Calculated properties

Y3PAs2 (Immm) by DFT (PBEsol) → N(E) within ~0.4 eV of EF 0.132 states/eV per atom
CaIn₂Pd₄, thin (100)-oriented layer, about 12 Å thick (on the ordered crystal's own axes), with Sr for the outermost Ca by r2SCAN meta-GGA → N(E) within ~0.2 eV of EF 0.348 states/eV per atom
PbSnS2 (P-1), neutral S-on-Sn antisite, 32-atom cell by vdW-DF2 (remark: doubtful: the cells may differ in a second way, such as a distortion that only some of them made, so their differences needn't come from the stated change) → calculated energy gap between occupied and unoccupied states 0.185 eV
Cr₃N (P6₃22) by PET-OMat-S (machine-learned potential) → atomic volume 10 Å³ per atom
Al₂Ga₃N₂P₃ (100) (I-4m2), 7.2 Å film by r2SCAN meta-GGA (remark: doubtful: the cells may differ in a second way, such as a distortion that only some of them made, so their differences needn't come from the stated change) → γ_surf 0.9 J/m2
Au₄La (I4/mmm) by optB88-vdW → N(E) within ~0.4 eV of EF 0.364 states/eV per atom
BiCdSb (11-20) (P3m1), 6.4 Å film by DFT-LDA → N(E) within ~0.2 eV of EF 0.231 states/eV per atom
Fe₇Ni₂ (0001) (P-3m1), 7.3 Å film by PET-OMat-S (machine-learned potential) → γ_surf 2.7 J/m2
GdInIr (P31m), Rh-on-Ir substitution (next to 6 Gd and 3 In), 1 in 9 by HSE06 hybrid DFT → N(E) within ~0.4 eV of EF 0.520 states/eV per atom, spin polarisation in the vicinity of the Fermi level 10.14 %, total spin moment ms of the cell 64.71 μ_B, largest local magnetic moment (spin contribution) 7.132 μ_B
ordered Mg₀.₄Cd₀.₆S (Imm2), neutral Cd monovacancy (site 1 of 2), 30-atom cell by DFT (PBEsol) (remark: doubtful) → total spin moment ms of the cell 0.114 μ_B, largest local magnetic moment (spin contribution) 0.029 μ_B
ordered Sn₀.₅Ge₀.₅ (10-11) (P6₃/mmc), 10.9 Å film, hydrogen-capped by r2SCAN meta-GGA → VBM depth below vacuum 4.6 eV
Ba₄BiP (P4/mmm), neutral Bi-on-Ba antisite, 24-atom cell, from the pure elements by WC (remark: doubtful: it includes the strain energy of another functional's geometry) → formation energy E_f -1.9 eV
Co₅Cr₂Ni (I4/mmm) by MEAM (force field) → atomic volume 11 Å³ per atom
Ba2TlPCl2 (P-6m2), (11-20) surface, 6.7 Å film by DFT (PBEsol) → VBM depth below vacuum 2.8 eV
As₄Hf₄Ir₃Rh (P-43m) by DFT (PBEsol) → isotropic aggregate VS 2.221 km s⁻¹, θD^el 281.0 K
Ni₃Si₈Ti (R-3m), Pd-on-Ni substitution (site 2 of 2), 1 in 12 by optB88-vdW (remark: doubtful: it includes the strain energy of another functional's geometry) → substitutional energy 0.6 eV